| Formula | Space group | Method | Result |
|---|---|---|---|
| Bi2MgSrK2 | Pmc21 | r2SCAN+rVV10 | nearest-neighbour Mg–Bi distance 2.99 Å; nearest-neighbour Sr–Bi distance 3.39 Å; nearest-neighbour K–Bi distance 3.43 Å |
| C6H10N8O12Sr | C2/c | r2SCAN+rVV10 | in-plane electron effective mass 9.7 m0; DOS effective mass m_d* of the conduction band 14 m0; CB effective density of states at 300 K 1.4e+21 per cm³; ΔE to next CB 0.00 eV; hole effective mass 6.5 m0; hole mass m_h along the layers 4.4 m0 |